DFT results

hydroxylated m-HfO2(001) slab with 7.6 bridge-bonded OH per nm² of surface, C atom (bonded to H, N and C; one of 2 alike) of intact adsorbed pyridine, at a coverage of 0.95/nm²; r2SCAN on r2SCAN+rVV10 geometries; Bader charge on C in the ground state: 0.49 e; net Bader charge of the core-ionized carbon atom, core-hole charge included: -0.71 e; Bader electrons gained by the adsorbate upon core-hole creation (overestimates the charge transfer): 0.14; range (max − min) of C 1s shifts over like atoms in the initial-state approximation: 0.20 eV
clean (0001) surface of cobalt, C atom (bonded to H, 2 C and Ru; C-C 1.42 Å, C-Ru 2.20 Å; one of 6 alike) of intact adsorbed (benzene)(1,3-cyclohexadiene)ruthenium, at a coverage of 1.19/nm²; RPBE ΔSCF on r2SCAN+rVV10 geometries (remark: its lab check passed, but had no case like this; partly dissociated, with a bond stretched by over 18%; a charge-transfer final state, so the main line may lie higher); C 1s BE (vs. EF, one-point calibration to experiment): 285.01 eV
zinc-blende CdTe (F-43m, cubic), phosphorus-indium pair (PTe–InCd), charge 0, atom: Cd with 1 P at 2.55 Å and 3 Te at 2.88 to 2.89 Å, 2.6 Å from the defect; r2SCAN ΔSCF (remark: such values missed their lab check, which had only other elements); Cd 3d core-level shift relative to the perfect crystal: -0.21 eV; initial-state Cd 3d binding-energy shift with respect to the pristine crystal: -0.18 eV; final-state relaxation contribution to the Cd 3d BE shift from the perfect-lattice value: -0.03 eV
O interstitial in amorphous InGaZnO4, at a site where it rests at charge 0 as a peroxide ion, with O bonded to Ga at 1.87 Å, Zn at 2.24 Å, and O bonded to Zn at 2.02 Å, Zn at 2.17 Å, In at 2.31 Å; DD-PBE0 (remark: a learned potential made the glass; not checked against measurements, and a related check on crystals missed; a single hole may be bound too weakly; one site in one model; includes a lasting rearrangement of the glass); trap depth Ec − Et (0/-1): 1.06 eV; trap level Et − Ev (0/-1): 2.54 eV
the aqueous cleavage of the Si-O bond of Si(OH)2-O in the ring Si(OH)2O(SiH2O)4 (a cluster model of SiO2) by H3PO4 with H3O⁺, 3 further explicit waters, etchant at 1 mol/L, its parts already together, an alternative to the lowest path found, associative path; r2SCAN-D4/SMD//B3LYP-D4 (remark: this method missed its lab check; the vibrations don't confirm a saddle); Gibbs energy of activation at 25 °C taken as the largest increase from the reactants or any preceding minimum: 73.7 kJ mol⁻¹
a-In-Zn-O (cation ratio In:Zn = 1:2), In atom (bonded to 6 O; 2.71 Å from the defect) at interstitial H (charge -1; as a hydroxyl; nearest metals Zn at 2.2 Å, Zn at 2.2 Å, Zn at 2.6 Å, In at 2.7 Å and In at 2.9 Å); LAK on r2SCAN geometries (remark: such values missed their lab check, which had only other elements; a learned potential made the glass; it may ionize in a larger cell; metals trap two of the electrons, and in HSE06 such forms are almost never as stable as charge +1); ¹¹⁵In NMR quadrupolar coupling parameter C_Q: 199 MHz
N on O's site near the interface of amorphous HfO2 on amorphous In2O3, 2.3 Å into the amorphous In2O3 from interface 1; TASK (remark: one site in one model; one charge is only metastable; the glass itself may hold the carrier; includes a wider rearrangement of the stack; an unsure charge correction; its depth differs with its charge; the same calculation in HSE06 missed its lab check); thermodynamic transition level ε(+7/+5) relative to the valence band maximum of amorphous In2O3: -0.09 eV
Nd-substituted polar orthorhombic ZrO2 with Nd on 6.25% of cation sites and 1.56% of the O sites vacant to compensate it, -2% biaxial strain relative to the polar phase's (111) plane, lowest-energy orientation for this phase, one Zr30Nd2O63 SQS cell; DFT-r2SCAN (remark: not checked against measurements); ΔE relative to the polar Pca2_1 film: -0.8 meV per formula unit
clean (110) surface of molybdenum, surface Mo atom (bonded to 10 Mo, and to Ge of the adsorbate; level with the adsorbate-free surface's top heavy atom) beside reacted GeCl4 (split into Ge (on Mo) and 4 × Cl (on Mo)), at a coverage of 0.89/nm²; r2SCAN ΔSCF on r2SCAN+rVV10 geometries (remark: its lab check passed, but had no case like this; other products may be lower); Mo 3d5/2 BE (vs. EF, one-point calibration to experiment): 227.63 eV; Mo 3d5/2 CLS relative to the substrate component: -0.27 eV; Mo 3d5/2 BE shift from the substrate line (initial-state part only): -0.25 eV; final-state contribution to the Mo 3d5/2 core-level shift relative to the substrate peak: -0.02 eV
HfB2 (P6/mmm), Li migration by the vacancy mechanism, on Hf's site, paired with a vacancy of Hf; DFT-r2SCAN; q_Bader(Li) at the transition state: 0.85 e; m_Li at the TS: 0 μ_B; V_rel (saddle point): 0.0 Å³; shortest Li-B interatomic distance at the saddle point: 2.23 Å; shortest Li-Hf interatomic distance at the saddle point: 2.57 Å
N2(ads) → 2 N(ads) on Ir(100); RPBE//rev-vdW-DF2 (remark: not checked against measurements); reaction energy with each species adsorbed separately: 0.73 eV
product complex of the gas-phase ligand exchange Nb(N(CH3)2)5 + BH3 → NbH(N(CH3)2)4 + BH2N(CH3)2, in the singlet electronic state; PBE0-D3(BJ)//ωB97X-D3(BJ) (remark: not checked against measurements); enthalpy relative to the separated reactants at 298 K: -180.2 kJ mol⁻¹
ZrC (Fm-3m, cubic), sodium-on-zirconium substitution (NaZr), element-rich limits at μi = μi(pure element) or where a vacancy formation energy reaches zero, other compounds neglected; optB86b-vdW on r2SCAN geometries (remark: not checked against measurements); solution energy of Na under Zr-rich conditions, relative to bulk Na: 6.28 eV; solution energy of Na under C-rich conditions, relative to bulk Na: 5.10 eV
bare monoclinic ZrO2(001), ordered monolayer of the carboxylic acid C13H26O2 (R-COOH → RCOO* + H*, R = dodecyl, H* on a surface anion); BEEF-vdW on rev-vdW-DF2 geometries (remark: this kind of calculation missed its lab check; at one density or more, includes a rearrangement of the surface); optimal packing density in terms of energy per molecule, comparing 2.48 and 3.73: 2.48 molecules/nm²
InP (F-43m, cubic), ordered alloy with beryllium at a site fraction x = 1/8 on the indium sublattice, F-43m In7BeP8 cell, zero net charge, (111)[11-2] shear deformation with all other strains free to relax; DFT-r2SCAN (remark: on a k-mesh that may miss the band edges); calculated energy gap between the highest occupied and lowest unoccupied states at 17.5% shear strain (vanishing if the guest species supplies carriers): 0.00 eV; calculated energy gap between the highest occupied and lowest unoccupied states at 21% shear strain (vanishing if the guest species supplies carriers): 0.00 eV; calculated energy gap between the highest occupied and lowest unoccupied states at 24.5% shear strain (vanishing if the guest species supplies carriers): 0.00 eV; calculated energy gap between the highest occupied and lowest unoccupied states at 28% shear strain (vanishing if the guest species supplies carriers): 0.00 eV; calculated energy gap between the highest occupied and lowest unoccupied states at 31.5% shear strain (vanishing if the guest species supplies carriers): 0.00 eV; calculated energy gap between the highest occupied and lowest unoccupied states at 35% shear strain (vanishing if the guest species supplies carriers): 0.00 eV
Mg_Ir at the Σ5 (310)[001] STGB of CsCl-type IrAl, optimal segregation site, A = 0.85 nm² per solute atom; DFT-r2SCAN; solute-to-nearest-Ir distance for the Mg solute: 2.46 Å; solute-to-nearest-Al distance for the Mg solute: 2.69 Å; atoms-in-molecules (AIM) charge of the Mg solute atom: 1.59 e; Voronoi polyhedral volume of the Mg solute atom: 16.0 Å³
a-In-Ga-O (cation ratio In:Ga = 3:1), O atom (bonded to 4 In; 3.57 Å from the defect) at an O vacancy holding one H (charge +1; as H on metal; the missing O was bonded to 3 In and 1 Ga; nearest metals In at 2.0 Å, In at 2.4 Å, Ga at 2.5 Å, In at 2.6 Å and In at 2.8 Å); DFT-r2SCAN (remark: such values missed their lab check; a learned potential made the glass; includes a lasting rearrangement of the glass); NQCC C_Q for ¹⁷O: 1.12 MHz; EFG tensor asymmetry: 0.87
acetic acid adsorbed on AlN(10-10), with one OH on each top Al and one H on each top N, non-dissociative adsorption, θ = 1.08 nm⁻²; ωB97M-V//r2SCAN+rVV10 (remark: not checked against measurements; the surface is metastable, as it has a lower form); electronic adsorption energy ΔE_ads, exothermic negative: -0.84 eV
4H-SiC, beryllium-boron pair (BeSi–BC), 4H polytype, charge 0, spin 1/2, on the hexagonal site of Si and the quasi-cubic site of C, about Cs symmetry, nucleus: Si with 4 C at 1.86 to 1.90 Å, 3.68 Å from the atom with the most spin, mean of 2 alike; DFT-HSE06 (remark: this charge is never the stable one; probably depends on the cell's size); atomic spin population (Voronoi partitioning): 0.001 electrons; net s-electron spin within the atom's projector augmented-wave sphere: -0.001 electrons; integrated d spin density inside the atomic PAW sphere: 0.003 electrons
zinc-blende ZnS(110) with one H2S per top-layer Zn, one third dissociated to SH + H, Cl atom (in Cl5Si2; bonded to Si; accepting an H bond from S; one of 5 alike) of the adsorbed product of the step S-H* + Si2Cl6 → S-Si(SiCl3)Cl2* + HCl (SiCl3 = trichlorosilyl), at a coverage of 0.82/nm²; HSE06 ΔSCF on r2SCAN+rVV10 geometries (remark: not checked against measurements; the surface is metastable, as it has a lower form; the product may have lower forms); ΔBE(Cl 2p3/2) vs. Cl bonded to Si in Si2Cl6(g): -1.68 eV
diamond cubic Si (Fd-3m, cubic), nitrogen-boron pair (NSi–BSi), total magnetic moment 0 μB for q = 0 and 1 μB for q = -1; DFT-r2SCAN (remark: this method missed its lab check); trap level Et − Ev (0/-1): 0.66 eV; trap depth Ec − Et (0/-1): 0.11 eV
B-Nb2O5 (C2/c, monoclinic), nickel-on-niobium substitution (NiNb); DD-RSH-CAM (remark: this charge state isn't settled); shortest Ni–O separation, defect charge +5: 1.87 Å; distance of the Ni atom from the lattice site, charge +5: 0.67 Å; shortest Ni–O separation, defect charge +3: 1.87 Å; distance of the Ni atom from the lattice site, charge +3: 0.92 Å; shortest Ni–O separation, defect charge +1: 1.92 Å; distance of the Ni atom from the lattice site, charge +1: 0.59 Å
a-Si:H with C_H = 10 at.% (simulation cell: H12Si108), reaction Si-H + HBr → Si-Br + H2 of one molecule with one Si-H bond, attack on Si at one representative 1.5 Å bond, its nearest-neighbour distances being 1.50 Å to H and 2.38, 2.39 and 2.41 Å to Si, with the outgoing H attached to 1 Si; r2SCAN on r2SCAN+rVV10 geometries (remark: not checked against measurements; a learned potential made the glass; some cells of the glass have a lower form); energy of the unreacted molecule adjacent to the bond vs. the isolated molecule and guest-free glass: 1.47 eV
O on N's site with added H near the interface of Si3N4 on the polar faces of Al0.25Ga0.75N, 4.1 Å into the Al0.25Ga0.75N from interface 1, the metal face, (0001), of Al0.25Ga0.75N against Si3N4; DFT-r2SCAN (remark: one site in one model; the passivant doesn't stay bonded at the defect; this method missed its lab check); Ga-H bond length, charge state 0: 1.523 Å; harmonic Ga-H stretch frequency at charge 0: 2189 cm^-1; anharmonic ν(Ga-H), q = 0: 2169 cm^-1; harmonic Ga-D stretching-mode wavenumber in the 0 charge state: 1559 cm^-1; anharmonic stretch wavenumber of the Ga-D bond, charge 0: 1549 cm^-1
wurtzite ZnO (P63mc), interstitial N, charge 0, spin 1/2, about Cs symmetry, nucleus: Zn with 1 N at 1.94 Å and 3 O at 1.97 to 1.99 Å, 1.94 Å from the atom with the most spin; DD-PBE0 on HSE06 geometries (remark: the isotropic part lacks core polarization); isotropic hyperfine coupling constant of ⁶⁷Zn: -26.5 MHz; b(⁶⁷Zn) (hyperfine convention A∥ = a + 2b): -1.77 MHz
oxygen-vacancy–hydrogen complex near the interface of amorphous-HfO2-capped monolayer MoS2, in the amorphous HfO2, 1.1 Å away from interface 1; r2SCAN+rVV10 (remark: one site in one model; one charge is only metastable; the passivant doesn't stay bonded at the defect; includes a wider rearrangement of the stack; the same calculation in HSE06 missed its lab check); ε(+3/+2) − E_VBM (monolayer MoS2): 5.39 eV; ε(+3/+1) − E_VBM (monolayer MoS2): 1.96 eV; ε(+2/+1) − E_VBM (monolayer MoS2): -1.46 eV
in-plane C diffusion at the Cu(111)/TiN(111) coincidence interface (Ti-terminated TiN), 4:3 coincidence cell, rotation angle 30°, TiN strained by -2.4% and -2.4%; DFT-r2SCAN (remark: this method missed its lab check; an idealized interface); ΔE for moving the solute from its most stable bulk Cu site to the segregation site (negative = downhill): -2.34 eV
amorphous In-Ga-Zn oxide (In:Ga:Zn = 3:2:1), O atom (bonded to 1 In, 1 Ga and 1 Zn; 2.92 Å from the defect) at interstitial H (charge +1; as a hydroxyl; nearest metals In at 2.6 Å, In at 2.7 Å, In at 2.7 Å, Ga at 2.8 Å and In at 3.0 Å); LAK on r2SCAN geometries (remark: such values missed their lab check; a learned potential made the glass); NQCC C_Q for ¹⁷O: -3.31 MHz
hafnon (HfSiO4), antimony-on-hafnium substitution (SbHf), total magnetic moment 1 μB for q = 0 and 0 μB for q = -1; DFT-r2SCAN (remark: one charge is never the lowest (negative U); such barriers missed their lab check, and real ones can be far lower); classical barrier to electron trapping by the defect in charge state 0, from configuration-coordinate curves: 1.18 eV; Marcus electron-capture barrier, q = 0: 1.37 eV; classical thermal barrier for hole capture from the 1D configuration-coordinate model, starting charge state -1: 0.61 eV; nonradiative hole capture barrier in the Marcus approximation, charge state -1 before capture: 0.43 eV
silicon on the aluminum site near the interface of a-Al2O3 on a-SiO2, z = 0.1 Å into a-Al2O3 (z = 0 at interface 2), bonding neighbors: 4 O; DFT-HSE06 (remark: one site in one model; a metastable level; includes a wider rearrangement of the stack; not converged with the cell's size; this method missed its lab check); thermodynamic transition level ε(0/-1) relative to the valence band maximum of amorphous Al2O3: 3.31 eV; energy from the 0/-1 transition level up to the amorphous Al2O3 CBM: 2.13 eV; thermodynamic transition level ε(0/-1) relative to the valence band maximum of amorphous SiO2: 3.79 eV; energy from the 0/-1 transition level up to the amorphous SiO2 CBM: 3.68 eV
shorted metal-ferroelectric-metal structure of Pca2_1 ZrO2(001) with Ti-terminated TiN(111) as top and bottom electrodes, 8 cation planes thick, rock-salt TiN strained to fit the film, abrupt single-domain model, polarization counted from cubic fluorite, with 1 O removed for each outermost cation at its top interface, at the bottom electrode; spin-polarized r2SCAN+rVV10 on geometries relaxed without spin (remark: the same calculation in r2SCAN+rVV10 missed its lab check; a band edge is near the Fermi level in r2SCAN+rVV10, so carriers may spill into the film; electrons in the film probably pin an interface's barrier; includes any change in the interface's bonding); ΔφBn on switching P from pointing toward the electrode to pointing away from it: 0.54 eV
β-Ga2O3 (C2/m, monoclinic), zirconium-lithium pair (ZrGa–LiGa), charge 0, spin 1/2, on the Ga site with 4 O at a mean 1.84 Å and the Ga site with 6 O at a mean 2.00 Å, about C1 symmetry, nucleus: Ga with 6 O at 1.92 to 2.07 Å, 2.0 Å from the atom with the most spin; DD-PBE0 on HSE06 geometries (remark: the isotropic part lacks core polarization); gallium-69 contact hyperfine constant: -57.1 MHz; axial hyperfine coupling constant b of ⁶⁹Ga (with A∥ = a + 2b): -0.46 MHz